Simulation summary

- reaction Ru(CH3C(CH)CHC(CH2)CH3)(dmpd)* → Ru(dmpd)* + CH3C(CH)CHC(CH2)CH3* on Ru(0001), dmpd: 2,4-dimethylpentadienyl: optB88-vdW//rev-vdW-DF2 (remark: the same calculation in rev-vdW-DF2 missed its lab check) activation energy (E_a) relative to the adsorbed reactant state 0.45 eV